Calculated properties

Cu$_3$ZnTe$_4$ [P$\bar{4}$3m] | DFT (r2SCAN) | electrons per atom (filled shells, Te 5p): 4.6 | band centre from the Fermi level (filled shells, Te 5p): -2.75 eV
Y$_6$InAl$_2$ [Immm] | DFT (r2SCAN) | electrons per atom (filled shells, Al 3p): 2.5 | band centre from the Fermi level (filled shells, Al 3p): -1.65 eV
La$_3$Ag$_2$In$_7$ [R$\bar{3}$m] | DFT (r2SCAN) | electrons per atom (filled shells, La 5d): 2.2 | band centre from the Fermi level (filled shells, La 5d): -1.69 eV | electrons per atom (filled shells, La 4f): 0.1 | band centre from the Fermi level (filled shells, La 4f): -1.21 eV | electrons per atom (filled shells, Ag 4d): 9.7 | band centre from the Fermi level (filled shells, Ag 4d): -5.30 eV
Rb$_2$PbO$_3$ [Pnma] | DFT (r2SCAN) | electrons per atom (filled shells, Rb 4p): 6.0 | band centre from the valence band top (filled shells, Rb 4p): -9.41 eV | electrons per atom (filled shells, Pb 6s): 1.0 | band centre from the valence band top (filled shells, Pb 6s): -6.18 eV | electrons per atom (filled shells, Pb 6p): 1.0 | band centre from the valence band top (filled shells, Pb 6p): -2.34 eV
Mg$_4$Ir$_2$AlSi [P$\bar{6}$m2] | DFT (r2SCAN) | electrons per atom (filled shells, Ir 5d): 8.5 | band centre from the Fermi level (filled shells, Ir 5d): -2.83 eV | electrons per atom (filled shells, Al 3p): 2.6 | band centre from the Fermi level (filled shells, Al 3p): -3.23 eV | electrons per atom (filled shells, Si 3p): 3.4 | band centre from the Fermi level (filled shells, Si 3p): -3.61 eV
Cu3O2(AsO4) [Cmc21] | DFT (r2SCAN) | electrons per atom (filled shells, O 2p): 5.0 | band centre from the valence band top (filled shells, O 2p): -3.53 eV
MgPd3Au2 [P-62m] | DFT (r2SCAN) | electrons per atom (filled shells, Pd 4d): 9.5 | band centre from the Fermi level (filled shells, Pd 4d): -2.36 eV | electrons per atom (filled shells, Au 5d): 9.8 | band centre from the Fermi level (filled shells, Au 5d): -4.53 eV
Y$_2$ScN$_3$ [P$\bar{3}$m1] | DFT (r2SCAN) | electrons per atom (filled shells, Y 4d): 1.4 | band centre from the valence band top (filled shells, Y 4d): -2.19 eV | electrons per atom (filled shells, Sc 3d): 1.3 | band centre from the valence band top (filled shells, Sc 3d): -2.09 eV | electrons per atom (filled shells, N 2p): 4.2 | band centre from the valence band top (filled shells, N 2p): -2.00 eV
Ce$_2$UOs$_3$ [R$\bar{3}$m] | DFT (r2SCAN) | electrons per atom (filled shells, Ce 5d): 2.4 | band centre from the Fermi level (filled shells, Ce 5d): -2.61 eV | electrons per atom (filled shells, Ce 4f): 1.1 | band centre from the Fermi level (filled shells, Ce 4f): -0.96 eV | electrons per atom (filled shells, U 6d): 3.4 | band centre from the Fermi level (filled shells, U 6d): -3.25 eV
YAu8 [I4/mmm] | DFT (r2SCAN) | electrons per atom (filled shells, Y 4d): 2.2 | band centre from the Fermi level (filled shells, Y 4d): -3.85 eV | electrons per atom (filled shells, Au 5d): 9.7 | band centre from the Fermi level (filled shells, Au 5d): -4.55 eV
Pd2As2O7 [C2/c] | DFT (r2SCAN) | electrons per atom (filled shells, Pd 4d): 8.5 | band centre from the valence band top (filled shells, Pd 4d): -1.50 eV | electrons per atom (filled shells, As 4s): 0.6 | band centre from the valence band top (filled shells, As 4s): -10.21 eV | electrons per atom (filled shells, As 4p): 1.2 | band centre from the valence band top (filled shells, As 4p): -6.38 eV
HfZrSe4 [C2/m] | r2SCAN+rVV10 | electrons per atom (filled shells, Hf 5d): 2.7 | electrons per atom (filled shells, Zr 4d): 2.6 | electrons per atom (filled shells, Se 4p): 4.5 | band centre from the valence band top (filled shells, Se 4p): -2.52 eV
Ba2Ta3WO12 [R-3m] | r2SCAN+U | electrons per atom (filled shells, O 2p): 5.0 | band centre from the valence band top (filled shells, O 2p): -4.13 eV
SrIn6Sn2 [P4/mmm] | DFT (r2SCAN) | electrons per atom (filled shells, In 5s): 1.3 | band centre from the Fermi level (filled shells, In 5s): -4.54 eV | electrons per atom (filled shells, In 5p): 1.7 | band centre from the Fermi level (filled shells, In 5p): -3.54 eV | electrons per atom (filled shells, Sn 5s): 1.5 | band centre from the Fermi level (filled shells, Sn 5s): -7.08 eV
Ba$_3$Ce$_2$PaP$_6$ [C2/m] | r2SCAN+rVV10 | electrons per atom (filled shells, Ba 5p): 6.0 | band centre from the Fermi level (filled shells, Ba 5p): -13.11 eV | electrons per atom (filled shells, Ce 5d): 2.1 | electrons per atom (filled shells, Ce 4f): 1.0 | band centre from the Fermi level (filled shells, Ce 4f): -0.54 eV | electrons per atom (filled shells, Pa 6d): 3.0
Ti$_2$Ni$_2$RhIrAl$_2$ [P$\bar{4}$m2] | DFT (r2SCAN) | electrons per atom (filled shells, Ir 5d): 8.1 | band centre from the valence band top (filled shells, Ir 5d): -3.73 eV | electrons per atom (filled shells, Al 3p): 2.5 | band centre from the valence band top (filled shells, Al 3p): -3.83 eV
MgFeScO$_4$ [Imma] | r2SCAN+U | electrons per atom (filled shells, Fe 3d): 5.7 | band centre from the valence band top (filled shells, Fe 3d): -5.10 eV | electrons per atom (filled shells, Sc 3d): 1.2 | band centre from the valence band top (filled shells, Sc 3d): -2.53 eV | electrons per atom (filled shells, O 2p): 5.2 | band centre from the valence band top (filled shells, O 2p): -1.92 eV
Nb6CrGa2 [P-62m] | DFT (r2SCAN) | electrons per atom (filled shells, Ga 4p): 2.3 | band centre from the Fermi level (filled shells, Ga 4p): -2.52 eV
C12H10Br3N3O2 [P-1] | r2SCAN+rVV10 | electrons per atom (filled shells, C 2p): 2.4 | band centre from the valence band top (filled shells, C 2p): -6.02 eV | electrons per atom (filled shells, H 1s): 0.5 | band centre from the valence band top (filled shells, H 1s): -7.17 eV | electrons per atom (filled shells, O 2p): 4.8 | band centre from the valence band top (filled shells, O 2p): -4.09 eV
ScNiRhCu [Pmmm] | DFT (r2SCAN) | electrons per atom (filled shells, Sc 3d): 2.0 | band centre from the Fermi level (filled shells, Sc 3d): -2.47 eV | electrons per atom (filled shells, Ni 3d): 8.9 | band centre from the Fermi level (filled shells, Ni 3d): -1.35 eV | electrons per atom (filled shells, Rh 4d): 8.5 | band centre from the Fermi level (filled shells, Rh 4d): -2.33 eV
Mg8AgAu2 [Immm] | DFT (r2SCAN) | electrons per atom (filled shells, Ag 4d): 9.9 | band centre from the Fermi level (filled shells, Ag 4d): -5.35 eV | electrons per atom (filled shells, Au 5d): 9.8 | band centre from the Fermi level (filled shells, Au 5d): -5.24 eV
Sc$_2$Hf$_3$Fe$_2$ [C2/m] | DFT (r2SCAN) | electrons per atom (filled shells, Sc 3d): 1.8 | band centre from the Fermi level (filled shells, Sc 3d): -1.43 eV | electrons per atom (filled shells, Hf 5d): 3.2 | band centre from the Fermi level (filled shells, Hf 5d): -1.86 eV | electrons per atom (filled shells, Fe 3d): 7.0 | band centre from the Fermi level (filled shells, Fe 3d): -1.81 eV
Ti$_2$Ru$_3$Ge [Cmmm] | DFT (r2SCAN) | electrons per atom (filled shells, Ge 4p): 2.8 | band centre from the Fermi level (filled shells, Ge 4p): -4.74 eV
Ca3CuSn3 [C2/m] | DFT (r2SCAN) | electrons per atom (filled shells, Cu 3d): 9.8 | band centre from the Fermi level (filled shells, Cu 3d): -2.97 eV | electrons per atom (filled shells, Sn 5s): 1.6 | band centre from the Fermi level (filled shells, Sn 5s): -7.36 eV | electrons per atom (filled shells, Sn 5p): 3.7 | band centre from the Fermi level (filled shells, Sn 5p): -2.12 eV